Simulation summary

When Cd3S2Se (space group C2/c) is calculated with rev-vdW-DF2, the computed VBM–CBM gap is 0.00 eV.